a-Al₂O₃-coated a-InGaZn₄O₇, Al atom (bonded to 4 O at 1.70 to 1.80 Å; 2.7 Å from the defect's centre; 1.4 Å into the amorphous InGaZn4O7 from the interface) at an O vacancy with added N (charge +2; spin moment 1 μB; 0.6 Å into the amorphous InGaZn4O7 from the interface) in a stack by r²SCAN ΔSCF on HSE06 geometries (remark: atoms' shifts narrowly missed their lab check; one small model of the interface; the mean of any spin-split line; includes a wider rearrangement of the stack; the frozen core made Al's shifts 12% off in test molecules; includes this model's interface dipole) -> core-level Al 2p binding-energy shift (relative to the mean line inside the amorphous Al2O3 without the defect) 0.22 eV
TaSi2 (P6222), La on Si's site, rich limits set by the pure elements or spontaneous vacancies, ignoring other compounds by PBEsol on r²SCAN geometries (remark: not checked against measurements) -> solution energy (Ta-rich, La from bulk La) 4.16 eV, solution energy (Si-rich, La from bulk La) 5.03 eV
θ-Al2O3 (C2/m), Si on Al's site, charge 0, spin 1/2, on the Al site with 4 O at a mean 1.77 Å, about C1 symmetry, nucleus: Al with 6 O at 1.82 to 2.01 Å, 3.28 Å from the atom with the most spin by PBEsol on HSE06 geometries (remark: this charge is never the stable one; the isotropic part lacks core polarization) -> isotropic ²⁷Al hyperfine coupling a 99.4 MHz, axial ²⁷Al hyperfine coupling b (A∥ = a + 2b) 3.36 MHz
dissociation of adsorbed AlH(CH₃)₂ into adsorbed Al(CH₃)₂ and H on Al/Ni-terminated NiAl(110) with 7.5 preadsorbed Cl atoms per nm², 0.94 nm² cell by rev-vdW-DF2 (remark: the saddle has no imaginary mode on a rigid slab; the saddle is mainly another motion than the bond's breaking) -> Al-H distance in the transition state (breaking bond) 1.97 Å, net Bader charge on the adsorbate in the transition state 0.36 e, zero-point correction to the forward barrier -0.02 eV
wurtzite aluminum nitride, Ge–S defect pair (Ge_Al–S_N), charge -1, spin 1/2, about Cs symmetry, nucleus: S with 3 Al at 2.18 to 2.20 Å and 1 Ge at 2.52 Å, part of the defect, 2.52 Å from the atom with the most spin by PBEsol on HSE06 geometries (remark: the isotropic part lacks core polarization) -> isotropic ³³S hyperfine coupling a 75.3 MHz, axial ³³S hyperfine coupling b (A∥ = a + 2b) 5.90 MHz
a-SiO₂ (4.1 OH/nm²), reaction O-H* + Zr(NMe2)4 → O-Zr(NMe2)3* + HNMe2 (first ligand exchange), 1.45 nm² cell by r²SCAN+rVV10 (remark: one patch of a glass that a learned potential made; other bonds change too; the saddle covers only a later part of the step) -> change in the cell's outward dipole (at the transition state, from the surface before the step) 0.59 e Å
bixbyite indium sesquioxide, Ge–Zn defect pair (Ge_In–Zn_In), in its lowest form at each charge by DD-r²SCAN (remark: not checked against measurements) -> lowest principal value of the elastic dipole (positive if it expands the crystal) (charge 0) -19.7 eV, middle principal value of the elastic dipole (positive if it expands the crystal) (charge 0) -15.6 eV, highest principal value of the elastic dipole (positive if it expands the crystal) (charge 0) -14.0 eV
boundary diffusion of C in fcc Au along the Σ11 (113)[11̄0] symmetric tilt boundary by DFT-PBEsol (remark: the same calculation in r2SCAN missed its lab check) -> energy of the substitutional C above the most stable state of C there 0.50 eV, energy of the interstitial C above the most stable state of C there 0.00 eV